Q: What does PBEsol ΔSCF on r2SCAN+rVV10 geometries give for a Br atom (bonded to Hf) of intact adsorbed HfBr4 on Ru(0001), with a quarter layer of O in hcp hollows (2×2) (coverage 0.99 per nm²) (remark: its lab check passed, but had no case like this; partly dissociated, with a bond stretched by over 18%; a bond of the surface opens)?
A: The Br 3d5/2 XPS peak position on a Fermi-referenced binding-energy scale calibrated with one measured line is 68.82 eV.

Task: estimate the r2SCAN ΔSCF on r2SCAN+rVV10 geometries result for a Br atom (bonded to Al, and to 3 Cu of the surface) of intact adsorbed AlBr3 on bare Cu(111) (coverage 1.14 per nm²) (remark: its lab check passed, but had no case like this).
Answer: Br 3d5/2 XPS peak position on a Fermi-referenced binding-energy scale calibrated with one measured line 69.02 eV